DFT results

Formula & System & Functional & Remark & ⁷¹Ga quadrupolar coupling constant C_Q [MHz] \\
\hline
low-density non-crystalline InGaZnO₄ (mass density 5.53 g/cm³) & Ga atom (bonded to 4 O; to 5 O without the defect; 2.24 Å from the defect) at an O vacancy (charge +2; the missing O was bonded to 2 Ga and 3 Zn; nearest metals Zn at 2.1 Å, Ga at 2.2 Å, Zn at 2.4 Å, Zn at 2.4 Å and Ga at 2.8 Å) & LAK on r²SCAN geometries & such values missed their lab check; a learned potential made the glass; includes a lasting rearrangement of the glass & -17.3 \\
amorphous-phase Ga₂O₃ & Ga atom (bonded to 6 O at 1.90 to 2.09 Å) (the lower in coupling of 2 such), defect-free, melt-quenched sample 1 & r²SCAN with semicore states & such values missed their lab check; a learned potential made the glass & 8.2 \\